Simulation summary

gaseous Me2SO2, name: dimethyl sulfone | r²SCAN-D4//ωB97X-D3(BJ) (remark: not checked against measurements; the ion is at best metastable) | VDE of the anion (dissociated into weakly bound fragments) 2.60 eV
gaseous MnH(CO)2, name: dicarbonylhydridomanganese | PBE0-D3(BJ)//ωB97X-D3(BJ) (remark: not checked against measurements) | VDE of the anion 1.91 eV